Compound  Symmetry  Method  Volume [Å³ per atom]
Rb3C6F2  R-3m  r2SCAN meta-GGA  17